crystal, space group, method, lowest optical phonon at the zone centre (negative if imaginary) [cm⁻¹]
TaNb2Si2, P4/mbm, DFT-PBEsol, 90.78